Calculated properties

formula  space group  theory  result
Bi₂C₂KNa₂O₁₃RbSi₂  P1  HSE  theoretical direct band gap 5.20 eV
CsCuTe₃Zr  Cmcm  HSE  theoretical direct band gap 0.26 eV; theoretical E_g^SOC 0.00 eV
Cu₃NaS₂  I4̄2d  HSE  theoretical direct band gap 2.13 eV
Zn4Po3Se  I-42m  HSE  theoretical direct band gap 0.80 eV; theoretical E_g^SOC 0.08 eV